Relaxed structures from a DFT study of these cases:
- C on As's site with added H near the interface of Al2O3 on As-terminated In0.5Ga0.5As(001)
- C on As's site near the interface of Al2O3 on As-terminated In0.5Ga0.5As(001)

They can include metastable forms and reference structures, such as a clean host or a free molecule. Learned potentials proposed many of the starting structures, and made any amorphous part.

A periodic cell (Al58As55CGa24H5In24O81, charge -2), relaxed in r2SCAN:
248
Lattice="11.849 0 0 0 11.7451 0 -0.5169 -0.4714 31.2563" pbc="T T T"
As 3.921 4.662 0.031
As 1.011 0.588 0.275
As 8.198 7.602 0.307
As 8.789 1.642 0.425
As 10.638 4.67 0.412
H 5.214 5.355 0.401
As 0.62 6.369 0.507
As 3.587 9.334 0.609
As 9.744 9.497 0.692
In 6.355 2.522 1.19
In 5.893 8.621 1.545
In 11.685 2.529 1.565
Ga 2.835 11.457 1.638
Ga 2.623 5.601 1.828
Ga 9.062 5.758 1.922
In -0.028 8.477 1.925
Ga 8.857 11.512 1.898
As 4.396 1.298 2.878
As 7.464 4.155 3.046
As 4.247 7.06 3.127
As 1.457 3.955 3.231
As 1.539 10.032 3.307
As 7.371 10.026 3.256
As 10.271 1.187 3.391
As 10.23 7.144 3.535
Ga 3.019 2.628 4.542
Ga 8.789 2.698 4.638
In 5.808 5.538 4.573
In 5.739 11.572 4.59
Ga 2.925 8.514 4.661
In -0.025 5.483 4.763
Ga 8.732 8.588 4.79
In -0.047 11.435 4.835
As 1.631 1.214 6.14
As 7.398 1.213 6.118
As 4.258 4.098 6.133
As 7.345 7.046 6.139
As 4.238 10.045 6.138
As 10.12 4.119 6.206
As 1.541 7.061 6.159
As 10.123 10.01 6.251
In -0.047 2.645 7.576
In 5.839 2.661 7.626
Ga 2.881 5.583 7.581
Ga 8.743 5.626 7.608
In -0.098 8.5 7.637
In 5.81 8.565 7.612
Ga 2.896 11.483 7.634
Ga 8.751 11.507 7.621
As 4.239 1.212 9.131
As 10.153 1.212 9.055
As 1.502 4.157 9.085
As 7.386 4.177 9.111
As 4.2 7.075 9.066
As 10.097 7.074 9.109
As 1.495 10.017 9.093
As 7.401 10.027 9.119
Ga 8.797 2.689 10.494
In -0.171 5.573 10.537
Ga 2.834 8.516 10.534
In -0.119 11.492 10.536
Ga 2.877 2.712 10.552
In 5.758 5.643 10.579
Ga 8.738 8.538 10.592
In 5.83 11.502 10.604
As 1.457 1.286 11.979
As 7.413 1.321 12.015
As 10.114 4.093 12.038
As 1.406 7.063 11.993
As 4.236 9.957 12.002
As 10.126 10.042 12.023
As 4.21 4.157 12.113
As 7.381 7.027 12.091
Ga 2.881 11.539 13.304
Ga 8.812 -0.13 13.413
Ga 8.591 5.348 13.534
Ga 2.682 5.562 13.478
In -0.174 8.521 13.492
In -0.119 2.691 13.551
In 6.027 2.909 13.615
In 5.838 8.554 13.567
As 4.242 1.265 14.748
C 7.53 4.149 14.78
As 9.95 6.979 14.839
As 1.403 10.228 14.767
As 3.949 7.145 14.872
As 7.447 10.214 14.885
As 10.117 1.265 15.061
As 1.358 4.192 15.144
H 6.945 4.828 15.423
Ga 8.479 2.892 15.979
Ga 8.853 8.702 16.232
Ga 2.778 2.476 16.335
Ga 2.817 8.904 16.254
In 5.671 -0.207 16.355
In 11.494 5.742 16.543
In -0.11 11.486 16.579
In 5.045 5.953 16.869
As 0.758 7.96 17.498
As 6.55 8 17.529
H 8.47 0.498 17.68
As 7.322 1.487 17.675
As 4.526 3.561 17.707
As 2.096 0.561 17.752
As 10.632 9.429 17.894
As 4.635 9.64 17.855
As 9.917 4.553 18.292
H 1.085 7.704 18.957
Al 2.986 4.013 19.422
O 9.599 -0.159 19.712
O 1.39 4.737 19.739
O -0.037 2.051 19.927
Al -0.211 3.848 19.857
O 6.873 5.971 19.856
Al 6.899 7.914 19.927
Al 1.53 1.128 20.027
Al 8.642 5.798 20.001
Al 7.418 1.85 20.133
O 6.922 9.694 20.178
O 4.495 0.416 20.317
O 8.739 7.585 20.419
Al 10.367 1.151 20.48
O 9.075 2.416 20.53
O 2.733 2.532 20.496
O 3.801 5.245 20.521
Al 8.319 10.76 20.483
Al 5.614 10.899 20.624
O 6.041 2.854 20.709
Al 4.439 2.019 20.796
O 7.107 0.262 20.881
Al 5.452 5.825 20.883
Al 2.103 5.926 21.011
O 5.422 7.596 21.085
O 1.094 -0.025 21.259
O 2.607 7.607 21.375
O 11.127 3.917 21.606
O 8.72 5.05 21.646
O 0.354 6.473 21.56
Al 9.801 8.349 21.676
O -0.344 8.983 21.812
O 9.093 9.987 21.875
Al 9.282 3.397 22.034
Al 4.111 8.404 22.006
O 4.718 10.118 22.017
O 10.466 0.853 22.264
Al 1.047 7.948 22.343
O 6.191 5.203 22.408
Al 0.6 10.499 22.354
O 4.333 2.778 22.48
Al 6.126 3.404 22.467
O 1.965 4.888 22.498
Al 0.144 5.087 22.613
O 7.746 2.648 22.679
Al 2.702 3.37 22.886
Al 7.876 5.983 22.956
O 9.252 7.265 23.002
O 1.898 9.494 22.996
Al 9.669 10.972 23.228
Al 11.384 1.965 23.311
O 1.214 2.563 23.32
Al 4.751 11.073 23.583
O 5.834 0.853 23.735
O 10.053 3.089 23.688
O 4.06 7.788 23.703
O 11.351 10.806 23.801
O 8.429 0.167 24.044
O 1.187 7.396 24.037
O 3.494 0.615 24.129
Al 7.393 1.61 24.082
O 7.039 7.188 24.175
O 6.06 3.221 24.316
O 11.379 5.274 24.289
O 8.247 4.943 24.43
O 6.098 10.139 24.38
Al 4.602 2.02 24.514
Al 2.532 8.657 24.544
O 8.994 9.569 24.512
Al 8.74 7.846 24.617
O 3.211 3.407 24.661
Al 5.357 7.247 24.769
O 3.718 10.052 24.827
Al 9.913 4.373 24.92
O -0.057 1.457 24.963
Al 7.67 10.581 24.996
Al 1.445 2.464 25.228
Al 6.642 4.635 25.189
O 5.105 5.547 25.306
Al 0.76 6.193 25.273
Al -0.192 -0.212 25.388
Al 2.968 -0.217 25.671
O 7.756 1.699 25.917
Al 3.56 4.727 25.86
O 2.415 5.995 25.882
O 1.304 10.827 25.915
O 9.465 7.096 25.967
Al 5.276 9.927 25.993
O 0.881 3.772 26.211
O 2.405 1.391 26.27
O 4.892 2.089 26.325
O 5.291 8.167 26.278
O 2.175 8.531 26.296
O 10.261 0.139 26.463
O 9.784 3.515 26.452
Al 9.419 1.735 26.641
O 7.053 10.315 26.615
O 6.787 4.106 26.827
O 0.22 6.836 26.814
O 4.372 11.206 26.852
Al 6.475 2.354 27.003
Al 10.527 7.641 27.23
O 11.084 9.343 27.237
Al 1.082 9.651 27.339
O 3.34 3.956 27.474
Al 2.057 7.069 27.453
Al 3.381 2.138 27.563
Al 1.056 3.773 27.953
Al 5.163 7.693 28.014
Al 10.559 10.906 27.98
O 3.765 6.633 28.159
Al 9.632 3.772 28.349
Al 7.622 10.097 28.292
O 0.401 11.221 28.347
O 9.273 2.015 28.384
Al 6.698 4.928 28.394
O 6.542 6.665 28.407
O 8.336 8.544 28.426
Al 4.683 -0.425 28.634
O 1.734 2.201 28.599
O 1.565 5.475 28.616
O 1.711 8.532 28.643
O 6.784 2.147 28.715
O 11.299 4.186 28.666
O 4.663 9.24 28.719
O 8.983 11.187 28.676
O 8.417 5 28.776
O 10.31 6.841 28.819
O 4.341 1.418 28.868
Al 3.524 5.061 29.007
O 6.471 11.266 29.025
Al 8.4 6.928 29.121
O 2.912 11.087 29.145
O 5.283 4.257 29.151
Al 7.945 0.857 29.34
Al 1.491 0.516 29.368
Al -0.146 5.806 29.37
Al 3.031 9.329 29.566
Al 5.342 2.554 29.856
H 9.581 9.35 30.521

A periodic cell (Al58As55CGa24H5In24O81), relaxed in HSE06:
248
Lattice="11.849 0 0 0 11.7451 0 -0.5169 -0.4714 31.2563" pbc="T T T"
As 0.93 0.716 0.221
As 7.956 2.063 0.248
As 4.149 4.696 0.199
As 8.116 7.724 0.269
As 10.641 4.791 0.393
H 5.251 5.722 0.413
As 0.646 6.463 0.5
As 3.454 9.31 0.63
As 9.595 9.669 0.655
In 11.799 2.724 1.57
In 5.78 8.7 1.558
Ga 2.646 11.435 1.603
In 5.712 2.907 1.685
Ga 8.519 -0.024 1.753
Ga 2.616 5.686 1.894
Ga 8.997 5.894 1.855
In 11.681 8.571 1.892
As 4.106 1.267 3.013
As 10.086 1.35 3.113
As 7.377 4.373 3.116
As 4.181 7.16 3.176
As 7.244 10.141 3.209
As 1.409 4.086 3.294
As 1.385 10.097 3.301
As 10.13 7.239 3.512
Ga 8.686 2.784 4.589
In 5.65 11.627 4.647
Ga 2.84 2.687 4.676
In 5.703 5.681 4.689
Ga 2.799 8.601 4.678
In 11.58 11.577 4.674
In 11.711 5.604 4.782
Ga 8.639 8.703 4.768
As 1.412 1.253 6.126
As 7.318 1.308 6.093
As 4.125 10.111 6.146
As 4.166 4.163 6.164
As 10.026 4.181 6.167
As 1.443 7.143 6.172
As 7.27 7.182 6.165
As 10.035 10.129 6.201
In 5.763 2.732 7.647
In 11.68 2.732 7.611
Ga 2.785 5.656 7.609
Ga 8.656 5.694 7.603
In 11.654 8.61 7.623
Ga 2.753 11.546 7.627
Ga 8.661 11.587 7.619
In 5.709 8.661 7.653
As 4.144 1.264 9.095
As 10.066 1.27 9.062
As 1.407 4.224 9.089
As 7.311 4.245 9.11
As 4.125 7.135 9.074
As 10.028 7.146 9.078
As 1.398 10.079 9.1
As 7.322 10.11 9.119
Ga 8.719 2.747 10.508
Ga 2.803 2.769 10.549
In 11.6 5.657 10.545
Ga 2.756 8.575 10.548
In 5.686 5.705 10.592
Ga 8.664 8.592 10.59
In 5.737 11.569 10.604
In 11.649 11.556 10.555
As 1.397 1.333 11.976
As 7.338 1.364 12.01
As 10.061 4.145 12.027
As 1.341 7.118 12.001
As 4.178 10.002 11.998
As 10.069 10.077 12.019
As 4.156 4.197 12.104
As 7.321 7.077 12.088
Ga 2.83 -0.159 13.309
Ga 8.747 -0.099 13.411
In -0.169 2.744 13.548
Ga 8.539 5.385 13.539
Ga 2.632 5.606 13.48
In 11.62 8.57 13.513
In 5.97 2.949 13.621
In 5.779 8.596 13.573
As 4.204 1.299 14.753
C 7.481 4.171 14.77
As 9.911 7.006 14.841
As 1.367 10.266 14.776
As 3.909 7.18 14.88
As 7.385 10.243 14.886
As 10.088 1.286 15.036
As 1.315 4.232 15.138
H 6.908 4.843 15.426
Ga 8.443 2.904 15.955
Ga 8.809 8.732 16.221
Ga 2.743 2.52 16.336
Ga 2.78 8.939 16.274
In 5.627 -0.175 16.369
In 11.462 5.771 16.546
In -0.134 -0.218 16.582
In 5.002 5.97 16.872
As 0.707 7.996 17.48
As 6.517 8.007 17.527
H 8.468 0.491 17.628
As 2.098 0.58 17.741
As 7.323 1.485 17.661
As 4.532 3.558 17.693
As 10.595 9.467 17.866
As 4.632 9.651 17.865
As 9.957 4.505 18.285
H 1.031 7.742 18.939
Al 3.025 3.968 19.452
O 9.608 -0.175 19.706
O 1.434 4.693 19.763
O 6.907 5.939 19.845
Al -0.168 3.807 19.865
Al 6.928 7.874 19.92
Al 1.569 1.085 20.048
O 0.006 2.01 19.953
Al 8.676 5.759 19.982
Al 7.464 1.809 20.122
O 6.952 9.65 20.179
O 4.508 0.366 20.316
O 8.777 7.54 20.407
Al 10.402 1.112 20.479
O 9.121 2.381 20.521
Al 8.343 10.72 20.474
O 2.778 2.505 20.585
O 3.848 5.191 20.55
Al 5.632 10.848 20.6
O 6.079 2.81 20.706
Al 4.494 1.96 20.808
O 7.125 0.22 20.855
Al 5.499 5.781 20.886
Al 2.151 5.866 21.044
O 5.464 7.545 21.098
O 1.139 -0.089 21.256
O 2.649 7.547 21.401
O 11.172 3.876 21.616
O 8.764 5.001 21.62
O 0.411 6.409 21.603
Al 9.838 8.3 21.664
O -0.301 8.917 21.833
O 9.146 9.94 21.851
Al 9.342 3.359 22.02
Al 4.152 8.352 22.011
O 4.755 10.067 22.012
O 10.507 0.797 22.263
Al 0.657 10.433 22.346
O 6.252 5.152 22.411
Al 1.091 7.883 22.376
O 4.407 2.688 22.51
Al 6.188 3.353 22.46
O 2.016 4.805 22.513
Al 0.208 5.015 22.639
O 7.802 2.594 22.654
Al 2.738 3.262 22.82
Al 7.938 5.928 22.929
O 9.28 7.211 22.986
O 1.941 9.43 23.013
Al 9.745 10.918 23.191
Al 11.43 1.899 23.317
O 1.263 2.469 23.321
Al 4.807 11.006 23.576
O 5.904 0.782 23.731
O 10.107 3.034 23.683
O 4.111 7.75 23.715
O 11.414 10.766 23.794
O 8.48 0.064 24.007
Al 7.481 1.522 24.019
O 3.556 0.541 24.124
O 1.242 7.338 24.079
O 7.094 7.083 24.233
O 6.122 3.178 24.315
O -0.386 5.199 24.327
O 8.324 4.889 24.398
O 6.142 10.048 24.371
Al 4.655 1.96 24.45
Al 2.588 8.602 24.549
O 9.057 9.476 24.505
O 3.244 3.325 24.638
Al 8.813 7.757 24.621
Al 5.398 7.208 24.782
O 3.777 9.993 24.841
Al 9.97 4.321 24.907
O -0.016 1.415 24.988
Al 7.727 10.483 24.95
Al 6.684 4.656 25.106
Al 1.529 2.396 25.225
O 5.117 5.505 25.267
Al 0.821 6.141 25.318
Al -0.123 -0.267 25.38
Al 3.034 -0.281 25.67
O 7.904 1.688 25.812
Al 3.607 4.642 25.827
O 2.471 5.916 25.94
O 1.363 10.756 25.918
O 9.589 7.017 25.951
Al 5.335 9.868 25.987
O 2.474 1.313 26.287
O 4.956 1.986 26.267
O 0.994 3.678 26.258
O 5.337 8.112 26.313
O 2.24 8.454 26.305
O 10.342 0.071 26.48
O 9.868 3.477 26.454
Al 9.534 1.691 26.604
O 7.129 10.265 26.586
Al 6.567 2.354 26.771
O 6.819 4.116 26.753
O 0.306 6.739 26.909
O 4.425 11.12 26.877
Al 10.592 7.576 27.251
O 11.158 9.273 27.267
Al 1.149 9.571 27.331
Al 3.512 2.049 27.542
O 3.525 3.87 27.458
Al 2.156 7.004 27.471
Al 1.12 3.664 27.989
Al 5.215 7.632 28.046
Al 10.65 10.85 27.986
O 3.843 6.538 28.242
Al 7.713 10.029 28.249
Al 9.703 3.721 28.315
O 9.389 1.946 28.372
O 6.915 2.041 28.433
Al 6.766 4.864 28.351
O 6.598 6.598 28.425
O 8.423 8.474 28.375
O 0.493 11.143 28.364
O 1.874 2.139 28.627
O 1.795 8.467 28.646
Al 4.769 11.228 28.641
O 11.367 4.113 28.684
O 1.694 5.304 28.704
O 9.069 11.128 28.71
O 8.473 4.929 28.756
O 10.354 6.767 28.834
O 4.72 9.169 28.783
O 4.474 1.348 28.897
Al 3.626 4.904 28.979
O 6.566 11.181 28.998
Al 8.45 6.871 29.102
Al 8.009 0.813 29.205
O 5.439 4.112 29.221
O 3.003 11.05 29.199
Al -0.074 5.741 29.343
Al 1.574 0.465 29.356
Al 3.077 9.286 29.585
Al 5.682 2.368 29.704
H 9.497 9.414 30.483

A periodic cell (Al58As55CGa24H5In24O81, charge -2), relaxed in HSE06:
248
Lattice="11.849 0 0 0 11.7451 0 -0.5169 -0.4714 31.2563" pbc="T T T"
As 0.951 0.746 0.225
As 7.941 2.08 0.214
As 4.155 4.712 0.189
As 8.121 7.733 0.269
As 10.653 4.812 0.387
H 5.254 5.743 0.389
As 0.656 6.485 0.472
As 3.471 9.34 0.632
As 9.6 9.683 0.648
In 11.814 2.751 1.576
In 5.794 8.716 1.567
Ga 2.665 11.465 1.61
Ga 8.526 -0.001 1.743
In 5.726 2.937 1.678
Ga 2.626 5.71 1.883
Ga 9.013 5.915 1.859
In 11.697 8.59 1.884
As 4.128 1.296 3.023
As 10.095 1.371 3.112
As 7.392 4.395 3.122
As 4.193 7.178 3.18
As 7.26 10.166 3.213
As 1.426 4.116 3.3
As 1.397 10.12 3.302
As 10.149 7.262 3.515
Ga 8.704 2.807 4.603
Ga 2.859 2.718 4.692
In 5.721 5.707 4.705
Ga 2.815 8.628 4.691
In 11.596 11.603 4.687
In 5.672 11.653 4.665
In 11.732 5.633 4.802
Ga 8.66 8.728 4.783
As 1.43 1.282 6.139
As 7.34 1.335 6.11
As 4.189 4.188 6.184
As 10.048 4.203 6.18
As 1.466 7.171 6.19
As 7.289 7.209 6.181
As 4.144 10.136 6.159
As 10.056 10.153 6.218
In 11.703 2.76 7.647
Ga 2.809 5.686 7.645
Ga 8.68 5.718 7.632
In 5.79 2.758 7.683
In 11.68 8.638 7.658
In 5.727 8.685 7.687
Ga 2.777 11.576 7.655
Ga 8.684 11.612 7.651
As 4.168 1.29 9.122
As 10.09 1.294 9.093
As 1.432 4.253 9.118
As 7.343 4.27 9.14
As 4.147 7.16 9.111
As 10.058 7.165 9.1
As 1.426 10.109 9.126
As 7.342 10.139 9.144
In -0.167 -0.159 10.601
Ga 2.839 2.807 10.599
Ga 8.751 2.773 10.566
In 5.716 5.727 10.645
In 11.628 5.684 10.602
Ga 2.776 8.604 10.606
Ga 8.691 8.616 10.625
In 5.756 -0.153 10.655
As 1.433 1.366 12.012
As 4.208 10.021 12.046
As 10.096 10.103 12.042
As 7.347 1.402 12.05
As 10.11 4.158 12.085
As 1.364 7.144 12.052
As 7.363 7.101 12.113
As 4.175 4.237 12.154
Ga 2.852 -0.137 13.364
Ga 8.764 -0.072 13.445
In -0.088 2.784 13.64
Ga 8.578 5.413 13.599
Ga 2.701 5.695 13.588
In -0.221 8.594 13.572
In 5.791 8.57 13.64
In 5.983 2.99 13.7
As 4.227 1.315 14.821
C 7.499 4.213 14.815
As 1.382 10.289 14.818
As 9.926 7.031 14.903
As 7.433 10.234 14.888
As 4.07 7.108 15.012
As 10.113 1.321 15.056
As 1.434 4.219 15.244
H 6.908 4.872 15.465
Ga 8.487 2.969 16.002
Ga 8.717 8.678 16.349
Ga 2.85 8.923 16.259
In 5.707 -0.175 16.373
Ga 2.814 2.395 16.552
In 11.535 5.78 16.565
In -0.191 11.49 16.628
As 6.476 7.935 17.502
As 0.761 8.007 17.501
H 8.585 0.517 17.591
As 7.409 1.47 17.644
In 4.173 6.282 17.615
As 2.019 0.462 17.818
As 10.592 9.413 17.895
As 4.705 9.69 17.886
As 4.608 3.29 17.971
As 9.959 4.513 18.264
H 1.082 7.766 18.958
Al 2.985 4.01 19.448
O 9.572 -0.21 19.727
O 1.386 4.69 19.783
Al -0.196 3.774 19.864
O 6.893 5.925 19.865
Al 6.896 7.865 19.887
O -0.02 1.979 19.965
Al 8.657 5.75 19.969
Al 1.554 1.067 20.109
Al 7.483 1.785 20.095
O 6.912 9.624 20.228
O 4.459 0.406 20.336
O 8.766 7.525 20.406
Al 10.387 1.071 20.479
Al 4.512 2.082 20.478
O 9.129 2.355 20.517
Al 8.292 10.697 20.487
Al 5.559 10.849 20.533
O 2.667 2.518 20.714
O 6.16 2.841 20.668
O 3.819 5.122 20.672
O 7.083 0.211 20.82
Al 5.476 5.756 20.892
Al 2.125 5.858 21.065
O 5.438 7.518 21.108
O 1.086 -0.104 21.305
O 2.613 7.539 21.433
O 11.15 3.844 21.618
O 8.767 4.983 21.606
O 0.374 6.398 21.623
Al 9.806 8.29 21.663
O -0.336 8.899 21.863
O 9.114 9.929 21.868
Al 9.323 3.335 22.01
Al 4.133 8.336 21.998
O 4.697 10.06 21.982
O 10.475 0.768 22.271
O 4.436 2.688 22.445
Al 6.169 3.319 22.419
O 6.258 5.133 22.425
Al 1.055 7.858 22.405
Al 0.616 10.406 22.374
O 1.972 4.765 22.517
Al 2.708 3.167 22.565
Al 0.188 4.986 22.633
O 7.795 2.571 22.654
Al 7.928 5.905 22.902
O 9.245 7.2 22.988
O 1.889 9.409 23.051
Al 9.724 10.932 23.18
Al 11.424 1.884 23.291
O 1.257 2.43 23.269
Al 4.775 11.007 23.532
O 5.881 0.757 23.748
O 10.093 3.003 23.676
O 4.087 7.748 23.716
O 11.379 10.757 23.818
O 8.447 0.045 24.009
Al 7.451 1.51 24.011
O 3.522 0.534 24.091
O 1.227 7.299 24.106
O 6.122 3.156 24.308
O 11.435 5.179 24.321
O 7.071 7.04 24.261
O 6.103 10.015 24.339
Al 4.616 1.976 24.37
O 8.324 4.876 24.377
Al 2.567 8.581 24.549
O 9.019 9.446 24.528
O 3.224 3.3 24.594
Al 8.782 7.73 24.626
Al 5.37 7.195 24.775
O 3.744 9.992 24.831
Al 9.952 4.295 24.879
Al 7.683 10.457 24.921
O -0.015 1.436 24.976
Al 6.665 4.668 25.049
Al 1.56 2.424 25.145
O 5.088 5.491 25.244
Al 0.825 6.062 25.324
Al -0.126 -0.239 25.374
Al 3.01 -0.27 25.64
O 7.897 1.686 25.802
Al 3.585 4.612 25.77
O 2.489 5.923 25.946
O 1.343 10.766 25.931
O 9.565 7.005 25.965
Al 5.291 9.865 25.954
O 4.927 1.987 26.232
O 1.008 3.72 26.197
O 2.445 1.321 26.259
O 5.305 8.109 26.305
O 2.223 8.461 26.311
O 9.862 3.472 26.438
O 10.341 0.081 26.477
Al 9.52 1.69 26.585
O 7.082 10.268 26.565
Al 6.54 2.373 26.711
O 6.809 4.135 26.711
O 0.306 6.704 26.915
O 4.394 11.122 26.86
Al 10.602 7.56 27.228
O 11.147 9.261 27.268
Al 1.137 9.577 27.33
O 3.502 3.868 27.433
Al 3.504 2.047 27.492
Al 2.16 7.009 27.455
Al 1.121 3.67 27.939
Al 5.206 7.638 28.036
Al 10.627 10.844 27.968
Al 7.674 10.044 28.223
Al 9.693 3.727 28.282
Al 6.755 4.863 28.311
O 3.834 6.549 28.253
O 9.371 1.955 28.358
O 6.89 2.056 28.384
O 6.586 6.597 28.414
O 8.369 8.493 28.396
O 0.464 11.137 28.378
O 1.846 2.141 28.594
O 11.36 4.121 28.643
O 1.783 8.468 28.648
Al 4.745 11.239 28.615
O 8.46 4.929 28.737
O 1.694 5.291 28.695
O 9.04 11.137 28.68
O 10.336 6.776 28.82
O 4.709 9.175 28.778
O 4.447 1.356 28.872
Al 3.615 4.901 28.949
O 6.54 11.204 28.979
Al 8.43 6.878 29.08
Al 7.987 0.832 29.162
O 5.425 4.118 29.19
O 2.983 11.054 29.186
Al 1.558 0.475 29.333
Al -0.076 5.747 29.301
Al 3.068 9.292 29.577
Al 5.666 2.373 29.659
H 9.491 9.425 30.472

A periodic cell (Al58As55CGa24H5In24O81, charge -1, net moment 1 μB), relaxed in HSE06:
248
Lattice="11.849 0 0 0 11.7451 0 -0.5169 -0.4714 31.2563" pbc="T T T"
As 0.941 0.734 0.226
As 7.944 2.072 0.232
As 4.15 4.705 0.195
As 8.119 7.731 0.273
As 10.65 4.808 0.395
H 5.252 5.733 0.399
As 0.654 6.48 0.492
As 3.463 9.33 0.633
As 9.597 9.679 0.655
In 11.808 2.741 1.577
In 5.787 8.711 1.567
Ga 2.656 11.454 1.609
In 5.719 2.926 1.686
Ga 8.522 -0.008 1.753
Ga 2.624 5.702 1.894
Ga 9.006 5.909 1.863
In 11.69 8.587 1.893
As 4.118 1.286 3.023
As 10.091 1.365 3.116
As 7.386 4.389 3.124
As 4.189 7.173 3.184
As 7.252 10.157 3.216
As 1.419 4.106 3.302
As 1.393 10.114 3.307
As 10.141 7.256 3.518
Ga 8.697 2.8 4.602
Ga 2.851 2.707 4.69
In 5.714 5.699 4.704
Ga 2.809 8.62 4.691
In 5.663 11.646 4.662
In 11.59 11.596 4.686
In 11.724 5.624 4.798
Ga 8.652 8.722 4.782
As 1.423 1.274 6.139
As 7.331 1.327 6.107
As 4.18 4.181 6.181
As 10.039 4.198 6.179
As 1.457 7.162 6.187
As 7.282 7.201 6.179
As 4.137 10.13 6.159
As 10.048 10.147 6.216
In 11.694 2.753 7.636
Ga 2.8 5.678 7.634
Ga 8.671 5.712 7.625
In 11.67 8.63 7.648
Ga 2.768 11.568 7.648
Ga 8.675 11.606 7.642
In 5.779 2.75 7.673
In 5.722 8.68 7.677
As 4.159 1.282 9.119
As 10.08 1.289 9.084
As 1.422 4.246 9.111
As 7.328 4.265 9.131
As 4.139 7.155 9.099
As 10.046 7.162 9.096
As 1.415 10.101 9.12
As 7.335 10.131 9.14
Ga 8.736 2.768 10.544
In 5.748 -0.161 10.642
Ga 2.824 2.795 10.583
In 5.704 5.724 10.626
In 11.618 5.679 10.582
Ga 2.771 8.598 10.585
Ga 8.682 8.612 10.617
In 11.667 11.578 10.584
As 1.418 1.353 12.001
As 7.345 1.391 12.038
As 1.354 7.143 12.034
As 4.199 10.011 12.039
As 10.086 10.098 12.041
As 4.168 4.226 12.137
As 10.086 4.161 12.062
As 7.347 7.096 12.108
Ga 2.844 -0.143 13.345
Ga 8.757 -0.077 13.437
Ga 2.668 5.663 13.537
In -0.133 2.765 13.593
Ga 8.561 5.41 13.579
In -0.216 8.598 13.557
In 5.796 8.582 13.627
In 5.982 2.98 13.669
As 4.215 1.318 14.791
C 7.492 4.205 14.8
As 1.387 10.286 14.818
As 9.924 7.034 14.879
As 7.413 10.249 14.903
As 3.988 7.149 14.961
As 10.104 1.31 15.058
As 1.363 4.242 15.181
H 6.903 4.864 15.451
Ga 8.47 2.951 15.98
Ga 8.774 8.715 16.305
Ga 2.823 8.925 16.287
In 5.662 -0.164 16.38
Ga 2.763 2.495 16.42
In -0.15 -0.226 16.617
In 11.498 5.788 16.562
In 4.564 6.112 17.319
As 0.749 8.002 17.506
As 6.512 7.974 17.519
H 8.517 0.517 17.615
As 7.36 1.495 17.649
As 2.069 0.563 17.786
As 4.563 3.449 17.804
As 10.615 9.448 17.902
As 4.688 9.675 17.892
As 9.957 4.511 18.274
H 1.074 7.745 18.961
Al 3 3.957 19.469
O 9.574 -0.192 19.72
O 1.411 4.678 19.774
Al -0.189 3.788 19.864
O 6.898 5.927 19.856
Al 6.91 7.869 19.907
O -0.016 1.991 19.971
Al 8.665 5.753 19.978
Al 1.552 1.074 20.09
Al 7.463 1.8 20.099
O 6.927 9.633 20.217
O 4.461 0.391 20.323
O 8.769 7.531 20.41
Al 10.381 1.089 20.483
O 9.114 2.368 20.521
Al 8.302 10.713 20.489
Al 5.572 10.838 20.538
O 3.829 5.145 20.614
Al 4.503 2.01 20.732
O 2.718 2.519 20.713
O 6.11 2.828 20.694
O 7.079 0.218 20.822
Al 5.483 5.766 20.885
Al 2.135 5.855 21.053
O 5.448 7.528 21.103
O 1.108 -0.103 21.284
O 2.628 7.537 21.415
O 11.153 3.863 21.615
O 8.76 4.991 21.617
O 0.39 6.4 21.608
Al 9.815 8.296 21.665
O -0.324 8.906 21.852
O 9.123 9.936 21.863
Al 9.329 3.348 22.016
Al 4.139 8.342 22.002
O 4.715 10.064 21.989
O 10.481 0.777 22.27
O 6.251 5.146 22.419
Al 1.07 7.867 22.386
Al 0.63 10.415 22.364
O 4.432 2.678 22.49
Al 6.187 3.345 22.451
O 1.987 4.78 22.516
Al 0.192 5 22.634
O 7.798 2.58 22.659
Al 2.711 3.199 22.675
Al 7.929 5.918 22.918
O 9.257 7.207 22.99
O 1.911 9.416 23.03
Al 9.73 10.921 23.191
Al 11.417 1.884 23.31
O 1.248 2.439 23.292
Al 4.789 11.002 23.55
O 5.891 0.766 23.748
O 10.096 3.017 23.68
O 4.095 7.747 23.714
O 11.393 10.761 23.81
O 8.459 0.053 24.012
Al 7.464 1.515 24.021
O 3.537 0.534 24.103
O 1.231 7.316 24.088
O 6.121 3.169 24.316
O 11.444 5.189 24.323
O 7.078 7.057 24.253
Al 4.632 1.965 24.417
O 8.321 4.882 24.389
O 6.118 10.026 24.353
Al 2.573 8.588 24.548
O 9.034 9.46 24.518
O 3.224 3.306 24.599
Al 8.793 7.742 24.627
Al 5.377 7.198 24.779
O 3.756 9.991 24.835
Al 9.957 4.307 24.894
Al 7.698 10.468 24.936
O -0.023 1.425 24.988
Al 6.672 4.666 25.083
Al 1.541 2.409 25.18
O 5.095 5.494 25.254
Al 0.818 6.102 25.317
Al -0.129 -0.254 25.382
Al 3.019 -0.277 25.652
O 7.897 1.687 25.811
Al 3.586 4.62 25.789
O 2.475 5.917 25.939
O 1.35 10.761 25.927
O 9.571 7.01 25.962
Al 5.307 9.863 25.97
O 0.998 3.696 26.225
O 2.458 1.317 26.268
O 4.937 1.989 26.251
O 5.314 8.107 26.309
O 2.227 8.456 26.307
O 9.861 3.473 26.447
O 10.336 0.073 26.482
Al 9.524 1.689 26.598
O 7.099 10.263 26.576
Al 6.549 2.365 26.744
O 6.812 4.127 26.736
O 0.302 6.722 26.907
O 4.406 11.121 26.866
Al 10.595 7.565 27.241
O 11.148 9.265 27.269
Al 1.139 9.572 27.331
O 3.507 3.868 27.44
Al 3.501 2.048 27.517
Al 2.152 7.003 27.462
Al 1.115 3.667 27.961
Al 5.205 7.633 28.041
Al 10.633 10.844 27.98
O 3.833 6.542 28.247
Al 7.688 10.036 28.237
Al 9.693 3.724 28.3
Al 6.756 4.864 28.335
O 6.897 2.048 28.41
O 9.375 1.95 28.367
O 6.587 6.597 28.423
O 8.392 8.483 28.389
O 0.473 11.139 28.373
O 1.855 2.139 28.607
O 1.785 8.466 28.646
Al 4.752 11.232 28.626
O 11.359 4.114 28.665
O 1.687 5.297 28.698
O 9.048 11.131 28.696
O 8.462 4.929 28.751
O 10.343 6.769 28.829
O 4.709 9.171 28.779
O 4.455 1.351 28.884
Al 3.615 4.901 28.961
O 6.547 11.192 28.988
Al 8.437 6.875 29.095
Al 7.993 0.822 29.185
O 5.425 4.113 29.204
O 2.988 11.051 29.19
Al 1.561 0.469 29.345
Al -0.081 5.739 29.332
Al 3.068 9.288 29.581
Al 5.668 2.369 29.682
H 9.492 9.424 30.481
